Simulation summary

[PBEsol] Ge4Sn2STe5 in P3m1: shear modulus (Hill average) = 29.77 GPa, Young's modulus (Hill average) = 72.64 GPa, elastic constant C11 = 97.67 GPa, elastic constant C12 = 20.95 GPa, elastic constant C13 = 27.57 GPa
[Stillinger-Weber (force field)] Cd2Hg2STe3 in P3m1: shear modulus (Hill average) = 19.05 GPa, Young's modulus (Hill average) = 50.39 GPa, elastic constant C11 = 75.13 GPa, elastic constant C12 = 36.59 GPa, elastic constant C13 = 31.33 GPa, elastic constant C33 = 76.99 GPa
[MACE-MPA-0 (machine-learned potential)] UFe2Ge2 in I4/mmm (remark: doubtful: the cell is unstable against strain in DFT): shear modulus (Hill average) = 45.58 GPa, Young's modulus (Hill average) = 125.0 GPa, Poisson's ratio (Hill average) = 0.371, longitudinal speed of sound in a polycrystal = 4.630 km/s, transverse speed of sound in a polycrystal = 2.097 km/s, elastic Debye temperature = 280.2 K
[PET-OMat-S (machine-learned potential)] ZrTiMoPd in P4mm: shear modulus (Hill average) = 42.06 GPa, Young's modulus (Hill average) = 115.1 GPa, elastic constant C11 = 213.7 GPa, elastic constant C12 = 128.2 GPa, elastic constant C13 = 101.8 GPa, elastic constant C33 = 224.5 GPa
[GFN1-xTB (tight binding)] Al5As4Sb in I-4: shear modulus (Hill average) = 25.99 GPa, Young's modulus (Hill average) = 69.17 GPa, elastic constant C11 = 96.75 GPa, elastic constant C12 = 50.25 GPa, elastic constant C13 = 57.42 GPa, elastic constant C33 = 89.31 GPa
[PET-OMat-S (machine-learned potential)] Pt5FeZn4 in P4/mmm: shear modulus (Hill average) = 65.90 GPa, Young's modulus (Hill average) = 175.8 GPa, elastic constant C11 = 285.1 GPa, elastic constant C12 = 102.3 GPa, elastic constant C13 = 148.6 GPa, elastic constant C33 = 221.0 GPa
[MACE-MPA-0 (machine-learned potential)] MoWC2 in P-6m2: shear modulus (Hill average) = 198.8 GPa, Young's modulus (Hill average) = 516.4 GPa, elastic constant C11 = 683.6 GPa, elastic constant C12 = 262.6 GPa, elastic constant C13 = 279.8 GPa, elastic constant C33 = 866.2 GPa
[MACE-MPA-0 (machine-learned potential)] CrNi6As in P4/mmm: shear modulus (Hill average) = 73.07 GPa, Young's modulus (Hill average) = 194.1 GPa, elastic constant C11 = 268.0 GPa, elastic constant C12 = 148.9 GPa, elastic constant C13 = 152.3 GPa, elastic constant C33 = 252.8 GPa
[EAM (force field)] TiTa2Mo in F-43m: shear modulus (Hill average) = 72.00 GPa, Young's modulus (Hill average) = 191.2 GPa, energy relative to the Immm structure = 12.01 meV/atom, Poisson's ratio (Hill average) = 0.328, longitudinal speed of sound in a polycrystal = 4.782 km/s, transverse speed of sound in a polycrystal = 2.422 km/s
[PET-OMAD-S (machine-learned potential)] Ga2InAs2Sb in P3m1: shear modulus (Hill average) = 26.41 GPa, Young's modulus (Hill average) = 67.92 GPa, elastic constant C11 = 86.18 GPa, elastic constant C12 = 38.71 GPa, elastic constant C13 = 28.24 GPa, elastic constant C33 = 114.4 GPa
[PET-OMat-S (machine-learned potential)] AgGa2PSe2 in I-4m2: shear modulus (Hill average) = 24.21 GPa, Young's modulus (Hill average) = 63.52 GPa, elastic constant C11 = 95.49 GPa, elastic constant C12 = 26.31 GPa, elastic constant C13 = 44.43 GPa, elastic constant C33 = 85.36 GPa
[PET-OMat-S (machine-learned potential)] CuFeP2 in P2_1/m: shear modulus (Hill average) = 56.21 GPa, Young's modulus (Hill average) = 148.3 GPa, Poisson's ratio (Hill average) = 0.319, longitudinal speed of sound in a polycrystal = 5.939 km/s, transverse speed of sound in a polycrystal = 3.062 km/s, elastic Debye temperature = 439.1 K
[PET-OMat-S (machine-learned potential)] Rh7Al in Fm-3m: shear modulus (Hill average) = 122.4 GPa, Young's modulus (Hill average) = 311.3 GPa, elastic constant C11 = 340.6 GPa, elastic constant C12 = 171.2 GPa, elastic constant C44 = 156.6 GPa, Poisson's ratio (Hill average) = 0.272
[MACE-MPA-0 (machine-learned potential)] LaNiAl in C2/m: shear modulus (Hill average) = 24.92 GPa, Young's modulus (Hill average) = 65.28 GPa, Poisson's ratio (Hill average) = 0.310, longitudinal speed of sound in a polycrystal = 3.921 km/s, transverse speed of sound in a polycrystal = 2.058 km/s, elastic Debye temperature = 247.8 K [experiment: LaNiAl (phase not stated): Debye temperature 228 K (calorimetric, heat capacity)]
[PET-MAD-S 1.6+D3(BJ) (machine-learned potential)] Na2AgF3 in P-3m1: shear modulus (Hill average) = 14.90 GPa, Young's modulus (Hill average) = 41.29 GPa, elastic constant C11 = 84.26 GPa, elastic constant C12 = 39.02 GPa, elastic constant C13 = 49.45 GPa, elastic constant C33 = 106.2 GPa
[MACE-MPA-0 (machine-learned potential)] CrAu2 in Pnma (remark: not the ground state): shear modulus (Hill average) = 37.30 GPa, Young's modulus (Hill average) = 102.0 GPa, Poisson's ratio (Hill average) = 0.368, longitudinal speed of sound in a polycrystal = 3.543 km/s, transverse speed of sound in a polycrystal = 1.619 km/s, elastic Debye temperature = 209.8 K